Computed values

Task: estimate the r2SCAN with semicore states result for an O atom (bonded to 3 Ga at 1.86 to 1.97 Å) in amorphous In-Ga-O with In:Ga = 1:2 (defect-free, melt-quenched sample 6) (remark: such values missed their lab check; a learned potential made the glass).
Answer: quadrupole coupling C_Q of ¹⁷O 5.45 MHz

Q: What does LAK on r2SCAN geometries give for an O atom (bonded to 3 In and 1 Zn; 2.67 Å from the defect) at an O vacancy holding two H (charge +2; as one H on metal and a hydroxyl; the missing O was bonded to 4 In; nearest metals In at 1.9 Å, In at 2.0 Å, In at 2.4 Å, In at 2.6 Å and In at 3.3 Å) in amorphous In-Zn-O with In:Zn = 2:1 (remark: such values missed their lab check; a learned potential made the glass; includes a lasting rearrangement of the glass; the sign means little, as η is near 1)?
A: The quadrupole coupling C_Q of ¹⁷O is 2.29 MHz.

Task: estimate the DFT (r2SCAN) result for an O atom (bonded to 2 Ga and 1 Zn; 3.07 Å from the defect) at an O vacancy (charge 0; the missing O was bonded to 2 Ga and 1 Zn; nearest metals Ga at 1.2 Å, Ga at 1.7 Å, Zn at 2.7 Å, Ga at 3.1 Å and Zn at 3.3 Å) in amorphous Ga-Zn-O with Ga:Zn = 1:1 (remark: such values missed their lab check; a learned potential made the glass).
Answer: quadrupole coupling C_Q of ¹⁷O 4.78 MHz and field-gradient asymmetry η 0.44

Task: estimate the LAK on r2SCAN geometries result for an O atom (bonded to 2 In and 2 Ga; 3.51 Å from the defect) at an O vacancy (charge 0; the missing O was bonded to 1 In, 1 Ga and 2 Zn; nearest metals Zn at 1.7 Å, In at 1.7 Å, Zn at 1.8 Å, Ga at 2.4 Å and Ga at 3.6 Å) in amorphous multicomponent oxide with In, Ga and Zn cations in a mole ratio of 1:4:1 (remark: such values missed their lab check; a learned potential made the glass).
Answer: quadrupole coupling C_Q of ¹⁷O -2.91 MHz

Q: What does LAK on r2SCAN geometries give for an O atom (bonded to 1 In, 1 Ga and 1 Zn; 3.59 Å from the defect) at an O vacancy (charge 0; the missing O was bonded to 1 Ga and 3 Zn; nearest metals Zn at 1.6 Å, Ga at 1.7 Å, Zn at 2.3 Å, Zn at 2.5 Å and In at 3.2 Å) in amorphous multicomponent oxide with In, Ga and Zn cations in a mole ratio of 3:2:1 (remark: such values missed their lab check; a learned potential made the glass)?
A: The quadrupole coupling C_Q of ¹⁷O is 4.93 MHz.

Q: What does DFT (r2SCAN) give for an O atom (bonded to 3 In and 1 Ga; 3.99 Å from the defect) at an O vacancy (charge +2; the missing O was bonded to 2 In and 2 Ga; nearest metals Ga at 2.3 Å, Ga at 2.3 Å, In at 2.4 Å, In at 2.4 Å and In at 3.6 Å) in amorphous In-Ga-O with In:Ga = 2:1 (remark: such values missed their lab check; a learned potential made the glass)?
A: The quadrupole coupling C_Q of ¹⁷O is -2.65 MHz and the field-gradient asymmetry η is 0.19.

Q: What does HSE06 on r2SCAN geometries give for an O atom (bonded to 3 In; 2.84 Å from the defect) at an O vacancy holding one H (charge -1; as H on metal; the missing O was bonded to 1 In and 2 Ga; nearest metals Ga at 2.0 Å, Ga at 2.2 Å, In at 2.3 Å, In at 2.8 Å and In at 3.5 Å) in amorphous In-Ga-O with In:Ga = 1:1 (remark: such values missed their lab check; a learned potential made the glass; metals trap two of the electrons, and in HSE06 such forms are almost never as stable as charge +1; includes a lasting rearrangement of the glass)?
A: The quadrupole coupling C_Q of ¹⁷O is 6.13 MHz.

Q: What does HSE06 on r2SCAN geometries give for an O atom (bonded to 2 Ga and 1 Zn; 3.89 Å from the defect) at interstitial H (charge +1; as a hydroxyl; nearest metals Ga at 2.4 Å, Ga at 2.6 Å, Zn at 2.6 Å, Ga at 2.6 Å and Zn at 3.2 Å) in amorphous Ga-Zn oxide (Ga:Zn = 2:1) (remark: such values missed their lab check; a learned potential made the glass)?
A: The quadrupole coupling C_Q of ¹⁷O is 4.56 MHz.

Task: estimate the DFT (r2SCAN) result for an O atom (bonded to 3 Ga; 2.77 Å from the defect) (the higher in coupling of 2 such) at an O vacancy with one H 2.9 Å away (charge -1; as H on metal; the missing O was bonded to 4 Ga; the metals nearest to the vacant site are Ga at 1.4 Å, Ga at 1.5 Å, Ga at 2.4 Å, Ga at 3.5 Å and Ga at 3.8 Å) in amorphous In-Ga oxide (In:Ga = 1:5) (remark: such values missed their lab check; a learned potential made the glass; metals trap two of the electrons, and in HSE06 such forms are almost never as stable as charge +1).
Answer: quadrupole coupling C_Q of ¹⁷O 6.62 MHz and field-gradient asymmetry η 0.43

Q: What does LAK on r2SCAN geometries give for an O atom (bonded to 2 In, 1 Ga and 1 Zn; 2.96 Å from the defect) at interstitial H (charge +1; as a hydroxyl; nearest metals In at 2.5 Å, In at 2.6 Å, In at 2.8 Å, In at 2.9 Å and Ga at 3.1 Å) in amorphous multicomponent oxide with In, Ga and Zn cations in a mole ratio of 2:3:1 (remark: such values missed their lab check; a learned potential made the glass)?
A: The quadrupole coupling C_Q of ¹⁷O is -1.18 MHz.

Task: estimate the HSE06 on r2SCAN geometries result for an O atom (bonded to 2 Ga and 2 Zn; 2.86 Å from the defect) at an O vacancy holding two H (charge 0; as two H on metals; the missing O was bonded to 2 Ga and 1 Zn; nearest metals Zn at 1.7 Å, Ga at 2.3 Å, Ga at 2.3 Å, Zn at 3.4 Å and Ga at 3.4 Å) in amorphous Ga-Zn oxide (Ga:Zn = 1:2) (remark: such values missed their lab check; a learned potential made the glass).
Answer: quadrupole coupling C_Q of ¹⁷O -2.16 MHz

Task: estimate the DFT (r2SCAN) result for an O atom (bonded to 2 Ga and 1 Zn; 3.06 Å from the defect) at an O vacancy holding one H (charge +1; as H on metal; the missing O was bonded to 2 Ga and 1 Zn; nearest metals Ga at 2.0 Å, Ga at 2.0 Å, Zn at 2.6 Å, Ga at 3.1 Å and Ga at 3.3 Å) in amorphous Ga-Zn-O with Ga:Zn = 5:1 (remark: such values missed their lab check; a learned potential made the glass).
Answer: quadrupole coupling C_Q of ¹⁷O 6.36 MHz and field-gradient asymmetry η 0.40

Q: What does r2SCAN with semicore states give for an O atom (bonded to 3 In at 2.03 to 2.17 Å) in amorphous In2O3 (defect-free, quenched sample 7) (remark: such values missed their lab check; a learned potential made the glass; the sign means little, as η is near 1)?
A: The quadrupole coupling C_Q of ¹⁷O is -3.27 MHz.

Q: What does HSE06 on r2SCAN geometries give for an O atom (bonded to 4 In; to 3 In without the defect; 3.92 Å from the defect) at an O vacancy holding one H (charge +1; as H on metal; the missing O was bonded to 3 In; nearest metals In at 2.1 Å, In at 2.2 Å, In at 2.9 Å, In at 3.7 Å and In at 3.7 Å) in amorphous multicomponent oxide with In, Ga and Zn cations in a mole ratio of 4:1:1 (remark: such values missed their lab check; a learned potential made the glass)?
A: The quadrupole coupling C_Q of ¹⁷O is -1.89 MHz.

Task: estimate the HSE06 on r2SCAN geometries result for an O atom (bonded to 2 In and 2 Zn; 4.00 Å from the defect) at interstitial H (charge -1; as a hydroxyl; nearest metals Zn at 2.5 Å, Zn at 2.6 Å, Zn at 2.7 Å, Zn at 2.8 Å and Zn at 2.9 Å) in amorphous In-Zn-O with In:Zn = 1:2 (remark: such values missed their lab check; a learned potential made the glass; it may ionize in a larger cell; metals trap two of the electrons, and in HSE06 such forms are almost never as stable as charge +1; includes a lasting rearrangement of the glass).
Answer: quadrupole coupling C_Q of ¹⁷O -3.13 MHz

Q: What does LAK on r2SCAN geometries give for an O atom (bonded to 1 In, 1 Ga and 2 Zn; 2.70 Å from the defect) at an O vacancy with one H 2.4 Å away (charge -1; as H on metal; the missing O was bonded to 2 In, 1 Ga and 1 Zn; the metals nearest to the vacant site are In at 1.7 Å, Ga at 1.9 Å, Zn at 2.3 Å, In at 2.6 Å and Zn at 3.4 Å) in amorphous multicomponent oxide with In, Ga and Zn cations in a mole ratio of 1:3:6 (remark: such values missed their lab check; a learned potential made the glass; it may ionize in a larger cell; metals trap two of the electrons, and in HSE06 such forms are almost never as stable as charge +1)?
A: The quadrupole coupling C_Q of ¹⁷O is -2.88 MHz.

Q: What does DFT (r2SCAN) give for an O atom (bonded to 1 In, 2 Ga and 1 Zn; to 1 In and 2 Ga without the defect; 2.90 Å from the defect) at interstitial H (charge -1; as a hydroxyl; nearest metals Zn at 2.3 Å, Zn at 2.4 Å, Zn at 2.6 Å, Ga at 2.8 Å and Ga at 3.5 Å) in amorphous multicomponent oxide with In, Ga and Zn cations in a mole ratio of 1:2:1 (remark: such values missed their lab check; a learned potential made the glass; metals trap two of the electrons, and in HSE06 such forms are almost never as stable as charge +1; includes a lasting rearrangement of the glass)?
A: The quadrupole coupling C_Q of ¹⁷O is -2.95 MHz and the field-gradient asymmetry η is 0.74.

Q: What does HSE06 on r2SCAN geometries give for an O atom (bonded to 3 In and 1 Ga; 2.85 Å from the defect) at an O vacancy holding one H (charge -1; as H on metal; the missing O was bonded to 3 In and 1 Ga; nearest metals Ga at 1.7 Å, In at 1.9 Å, In at 2.4 Å, In at 2.5 Å and In at 3.6 Å) in amorphous In-Ga-O with In:Ga = 3:1 (remark: such values missed their lab check; a learned potential made the glass; it may ionize in a larger cell; metals trap two of the electrons, and in HSE06 such forms are almost never as stable as charge +1; the sign means little, as η is near 1)?
A: The quadrupole coupling C_Q of ¹⁷O is -2.62 MHz.

Task: estimate the HSE06 on r2SCAN geometries result for an O atom (bonded to 2 Ga and 2 Zn; 2.53 Å from the defect) at an O vacancy with one H 2.6 Å away (charge -1; as H on metal; the missing O was bonded to 1 Ga and 3 Zn; the metals nearest to the vacant site are Ga at 1.5 Å, Zn at 1.7 Å, Zn at 1.8 Å, Zn at 3.0 Å and Ga at 3.3 Å) in amorphous multicomponent oxide with In, Ga and Zn cations in a mole ratio of 1:3:2 (remark: such values missed their lab check; a learned potential made the glass; metals trap two of the electrons, and in HSE06 such forms are almost never as stable as charge +1; the sign means little, as η is near 1).
Answer: quadrupole coupling C_Q of ¹⁷O 1.78 MHz

Q: What does DFT (r2SCAN) give for an O atom (bonded to 4 In; 3.64 Å from the defect) at interstitial H (charge -1; as a hydroxyl; nearest metals In at 2.4 Å, In at 2.7 Å, In at 2.8 Å, Ga at 2.9 Å and In at 3.4 Å) in amorphous multicomponent oxide with In, Ga and Zn cations in a mole ratio of 10:1:1 (remark: such values missed their lab check; a learned potential made the glass; the structure isn't a minimum in HSE06; it may ionize in a larger cell; metals trap two of the electrons, and in HSE06 such forms are almost never as stable as charge +1; includes a lasting rearrangement of the glass)?
A: The quadrupole coupling C_Q of ¹⁷O is -3.55 MHz and the field-gradient asymmetry η is 0.76.

Task: estimate the LAK on r2SCAN geometries result for an O atom (bonded to 4 Zn at 1.94 to 2.00 Å) in amorphous multicomponent oxide with In, Ga and Zn cations in a mole ratio of 5:1:6 (defect-free, melt-quenched sample 6) (remark: such values missed their lab check; a learned potential made the glass).
Answer: quadrupole coupling C_Q of ¹⁷O -1.87 MHz

Task: estimate the r2SCAN with semicore states result for an O atom (bonded to 2 In, 1 Ga and 1 Zn at 1.88 to 2.37 Å) in amorphous multicomponent oxide with In, Ga and Zn cations in a mole ratio of 2:1:3 (defect-free, melt-quenched sample 3) (remark: such values missed their lab check; a learned potential made the glass).
Answer: quadrupole coupling C_Q of ¹⁷O 1.40 MHz

Q: What does HSE06 on r2SCAN geometries give for an O atom (bonded to 2 In and 1 Zn; 3.31 Å from the defect) at an O vacancy holding one H (charge -1; as H on metal; the missing O was bonded to 4 In; nearest metals In at 1.7 Å, In at 2.4 Å, In at 2.4 Å, In at 2.8 Å and Zn at 3.4 Å) in amorphous In-Zn-O with In:Zn = 5:1 (remark: such values missed their lab check; a learned potential made the glass; metals trap two of the electrons, and in HSE06 such forms are almost never as stable as charge +1)?
A: The quadrupole coupling C_Q of ¹⁷O is 4.46 MHz.

Q: What does LAK on r2SCAN geometries give for an O atom (bonded to 1 Ga and 2 Zn at 1.82 to 1.90 Å) in amorphous Ga-Zn-O with Ga:Zn = 1:5 (defect-free, melt-quenched sample 6) (remark: such values missed their lab check; a learned potential made the glass)?
A: The quadrupole coupling C_Q of ¹⁷O is 3.88 MHz.